Simulation summary

bare wurtzite ZnO(10-10), surface Zn atom (bonded to 3 O, and to O of the adsorbate; level with the adsorbate-free surface's top heavy atom; Zn-O 1.93 to 2.07 Å, Zn-adsorbate O 1.94 Å) beside reacted HCOOH (split into CHO2 (on Zn) and H (on O)), coverage 0.75 per nm²; r2SCAN ΔSCF on r2SCAN+rVV10 geometries (remark: other products may be lower); EB(Zn 2p3/2) − EB(substrate Zn 2p3/2) 0.65 eV; initial-state Zn 2p3/2 chemical shift referenced to the substrate signal 0.35 eV; final-state contribution to the Zn 2p3/2 core-level shift relative to the substrate peak 0.30 eV